First-principles data

Compound, Space group, Case, Functional, Remark, Result
amorphous InGaZnO_x (In/Ga/Zn molar ratio 2/1/3), -, "H atom (neighbours Ga at 1.65 Å (which has 4 O), In at 1.93 Å (5 O); nearest O at 2.41 and 2.42 Å) at interstitial H (charge -1; as H on metal; nearest metals Ga at 1.6 Å, In at 1.9 Å, Zn at 2.7 Å, Zn at 3.0 Å and Ga at 3.2 Å)", LAK on r2SCAN geometries, "such values missed their lab check, which had only other elements; a learned potential made the glass; usually not the lowest form at this charge", electric quadrupole coupling constant C_Q of the ²H nucleus 0.077 MHz; quadrupolar asymmetry 0.20
h-BN, -, "oxygen on the nitrogen site complexed with silicon on the boron site, at the measured lattice, charge -1, spin 1/2, about C1 symmetry, nucleus: B with 3 N at 1.43 to 1.46 Å, 2.98 Å from the atom with the most spin", HSE06 hybrid DFT, this charge is never the stable one; in a test radical the isotropic part was over 25% off the all-electron value, isotropic ¹¹B hyperfine coupling constant 0.91 MHz; ¹¹B anisotropic hyperfine constant b (A∥ = a + 2b) 2.09 MHz
reaction Hf(N(CH3)2)(NH3)(Cp)* → Hf(N(CH3)2)(Cp)* + NH3* on Hf/N-terminated HfN(100), -, -, harmonic transition-state theory on rev-vdW-DF2, this method missed its lab check on barriers, "decadic logarithm of the forward rate coefficient in s⁻¹ at 200 °C 11.0; decadic logarithm of the forward rate coefficient in s⁻¹ at 300 °C 11.5; decadic logarithm of the forward rate coefficient in s⁻¹ at 400 °C 11.7; log10 of the reverse rate constant in s⁻¹ at 300 °C, per site at unit coverages 2.6"
reaction cyclo[C(CH3)N(CH3)SiN(CH3)]* → SiN(C(CH3)(NCH3))(CH3)* on Ni/Si-terminated NiSi(010) (axes b < a < c), -, -, RPBE//rev-vdW-DF2, -, energy barrier for the surface reaction from the adsorbed initial state 0.15 eV
gaseous MgCp(tBu), -, name: (tert-butyl)(cyclopentadienyl)magnesium, binary-encounter-Bethe (BEB) theory on Hartree-Fock orbitals with an ωB97M-V threshold, not checked against measurements, "k_iz (Maxwellian, T_e = 2 eV) 1.2e-15 m³/s; k_iz (Maxwellian, T_e = 3 eV) 7.3e-15 m³/s; k_iz (Maxwellian, T_e = 5 eV) 3.9e-14 m³/s; k_iz (Maxwellian, T_e = 10 eV) 1.8e-13 m³/s"
4H-SiC, P63mc, "Cl on C's site next to Ti on Si's site, 4H polytype, charge 0, spin 1/2, on the quasi-cubic site of C and the quasi-cubic site of Si, about Cs symmetry, nucleus: C with 3 Si at 1.84 to 1.87 Å and 1 Ti at 1.96 Å, 1.96 Å from the atom with the most spin", r2SCAN on HSE06 geometries, the ground state is unsure, ∫(ρ↑ − ρ↓) dV over the atom's Voronoi cell -0.013 electrons
zinc-blende Si0.5Ge0.5, F-43m, "nickel on the silicon site, an ordered alloy, charge +1, spin 1/2, about C3v symmetry, nucleus: Ge with 1 Ni at 2.31 Å and 3 Si at 2.41 Å, 2.31 Å from the atom with the most spin", HSE06 hybrid DFT, "sensitive to the k-mesh; rough, as it's sensitive to the k-mesh; the isotropic part lacks core polarization", "smallest-magnitude principal value of the ⁷³Ge hyperfine tensor -62.9 MHz; principal HFCC A(⁷³Ge), intermediate in magnitude -62.9 MHz; principal component of A(⁷³Ge) with the largest absolute value -90.7 MHz"
HfZrO4, Pc, "W on Hf's site next to Y on Hf's site, polar orthorhombic phase, Hf and Zr in alternate (001) planes, charge -1, spin 1, about C1 symmetry, nucleus: O with 1 W at 2.10 Å, 2 Zr at 2.17 to 2.25 Å and 1 Hf at 2.23 Å, 2.1 Å from the atom with the most spin", HSE06 hybrid DFT, -, oxygen-17 hyperfine interaction tensor eigenvalue closest to zero 0.71 MHz; intermediate-magnitude principal value of the ¹⁷O hyperfine tensor -1.95 MHz; largest-magnitude principal value of the ¹⁷O hyperfine tensor 5.30 MHz; core contribution to the ¹⁷O Fermi contact term 1.32 MHz
"zb-Al0.67Sc0.33N:Zn,Ti with Zn on 2.08% and Ti on 2.08% of cation sites", -, "stress-free, Al30Sc16TiZnN48 SQS supercell, one configuration", HSE06 on r2SCAN+rVV10 geometries, not checked against measurements, relative energy with respect to the wurtzite phase 111.9 meV per formula unit
bare α-Al2O3(0001), -, "band of the Al-F stretch of F bonded to Al (one mode per cell) at the reacting site after the step MoF6 → MoF5* + F*, 1.4 nm² cell", r2SCAN+rVV10, not checked against measurements; the product may have lower forms, IR intensity per cell with the field normal to the surface 92 km/mol
Cl at the asymmetric 60° grain boundary (-9 3 4)/(-5 -1 20) in C11b MoSi2, -, "putative ground state, 3.32 solutes/nm²", RPBE, "not checked against measurements; the solute changed the boundary's structure; counted from an added atom in the bulk, though it's lower there on a host's site; may not be converged with the cell's size; a lower structure may exist", segregation energy from an interstitial site in bulk MoSi2 (negative if bound) (mean per solute atom) -7.15 eV
wurtzite GaN with Cr on 25% of the cation sites, -, "stress-free, one quasi-random Ga36Cr12N48 cell", HSE06 hybrid DFT, not checked against measurements; an electronic state is unsure, electromechanical coupling coefficient k_t² 4.0 %
"indium zinc oxide (amorphous, 1 In per 5 Zn)", -, "Zn atom (bonded to 4 O; to 3 O without the defect; 3.71 Å from the defect) at interstitial H (charge -1; as H on metal; nearest metals Zn at 1.7 Å, Zn at 1.7 Å, Zn at 1.7 Å, Zn at 3.3 Å and Zn at 3.4 Å)", HSE06 on r2SCAN geometries, such values missed their lab check; a learned potential made the glass; usually not the lowest form at this charge, C_Q(⁶⁷Zn) 26.4 MHz
"Ce-doped Zn2SnO4 (P4122), 25% Ce_Sn, 3.1×10²¹ cm⁻³", -, "regularly spaced neutral dopants, constrained to the pristine r2SCAN cell, no SO coupling", HSE06 on r2SCAN geometries, not checked against measurements, host-band free-carrier density normalised to the dopant density 0.00; computed band gap E_g of the undoped host 3.228 eV
CH2C on η2-CuAl(001) with mixed Al/Cu termination (cell axes ordered b < c < a), -, -, rev-vdW-DF2, -, net charge of the adsorbed species by Bader analysis -1.34 e; ΔΦ upon adsorption (1 adsorbate per 1.23 nm²) 0.16 eV; harmonic ν_max of the adsorbate 3015 cm⁻¹
"aqueous conversion of [WF4(OH)(H2O)]⁻ (octahedral, triplet) to [WF4(OH)(H2O)]⁻ (octahedral, singlet)", -, -, r2SCAN-D4/SMD//B3LYP-D4 with no outer waters, not checked against measurements, standard ΔG at 25 °C 91.2 kJ/mol
α-cristobalite SiO2 (101) with silanol number α_OH = 4.9 nm⁻² (single silanols), -, "Si atom (in Cl2Si; bonded to 2 Cl, and to 2 O of the surface) of the adsorbed product of the step O-H* + O-SiCl3* → (O)2SiCl2* + HCl (earlier: SiCl4 binds at O-H and loses Cl as HCl), adsorbate coverage of 0.61 per nm²", HSE06 ΔSCF on r2SCAN+rVV10 geometries, not checked against measurements; the product may have lower forms, ΔE_B(Si 2p3/2) relative to Si bound to 4 Cl in SiCl4(g) -0.56 eV
bare Ni(111), -, "ordered monolayer of the carboxylic acid C3H6O2 (R-COOH → RCOO* + ½ H2, R = ethyl), 4.81 molecules per nm², 1 per cell", optB88-vdW on rev-vdW-DF2 geometries, not checked against measurements; uncertain by about 0.2 μB, change in the ferromagnetic slab's spin magnetic moment on monolayer formation 0.2 μB per molecule
"uncharged 180° domain wall in an SnS-type monolayer of Pb2SeTe (Pb and Se above, Pb and Te below)", -, "initial guess with the wall lying between two rows, two walls every 6 cells", r2SCAN+rVV10, "not checked against measurements; the wall may be at a saddle, and functionals differ widely", DW energy E_DW (negative if the striped state is preferred) 6.95 meV/Å; peak polar displacement between the walls normalised to that of the uniformly polarised layer 0.77
"gallium zinc oxide (amorphous, 2 Ga per 1 Zn)", -, "O atom (bonded to 3 Zn; 3.44 Å from the defect) at interstitial H (charge -1; as a hydroxyl; nearest metals Ga at 2.3 Å, Zn at 2.5 Å, Ga at 2.7 Å, Zn at 2.8 Å and Ga at 2.9 Å)", HSE06 on r2SCAN geometries, such values missed their lab check; a learned potential made the glass; metals trap two of the electrons, ¹⁷O quadrupolar coupling constant C_Q 5.75 MHz
"Si(SiH3)3-H + F⁻ (aqueous Si-H cleavage, Si cluster model)", -, "6 additional explicit H₂O, etchant at 1 mol L⁻¹, associative reaction path", r2SCAN-D4/SMD//B3LYP-D4, this method missed its lab check; the change with temperature is unreliable, log10(k_Eyring/s⁻¹) per bond at 80 °C with 1 mol/L etchant -4.0
"indium gallium oxide (amorphous, 3 In per 1 Ga)", -, "Ga atom (neighbours O at 1.82, 1.85 and 1.86 Å; H at 1.56 Å; nearest metal Ga at 3.02 Å; 1.56 Å from the defect) at an O vacancy holding one H (charge +1; as H on metal; the missing O was bonded to 2 In and 2 Ga; nearest metals Ga at 1.9 Å, In at 2.3 Å, Ga at 2.4 Å, In at 2.5 Å and Ga at 3.4 Å)", HSE06 ΔSCF on r2SCAN geometries, "not checked against measurements; a learned potential made the glass; the structure isn't a minimum in HSE06; includes a lasting rearrangement of the glass; without the cell's charged background, about 0.2 eV higher per unit of positive charge", ΔBE(Ga 2p) relative to the Ga mean in the defect-free film -0.14 eV
w-AlN, -, "antimony on the nitrogen site, charge -1, spin 1/2, about Cs symmetry, nucleus: Al with 3 N at 1.92 to 1.93 Å, 1 Sb at 2.41 Å and 2 Al at 2.61 to 2.63 Å, with the most spin", r2SCAN on HSE06 geometries, -, ²⁷Al quadrupolar coupling constant -6.52 MHz; ∫(ρ↑ − ρ↓) dV over the atom's Voronoi cell 0.289 electrons
reaction Rh(EtCp)(cod)* → Rh(cyclo[CH2CH2CHCHCH2CHCHCH])(EtCp)* + H* on Rh(211) precovered with 7.9 NH per nm², -, "1.78 nm² cell, cod: 1,5-cyclooctadiene", harmonic transition-state theory on r2SCAN+rVV10//rev-vdW-DF2, "the same calculation in rev-vdW-DF2 missed its lab check on clean surfaces' barriers; any barrier to entering the layer is left out; the slab's lower magnetic state isn't used; may be too fast, as any rise to the separated fragments isn't counted", "log10 of the reactive sticking probability at 300 °C, assuming no blocking by the layer -2.1"